crystal; space group; functional; magnetic moment [μB/atom]
rhombohedral K₃U₃VSe₈; #166; r2SCAN+rVV10; 0.67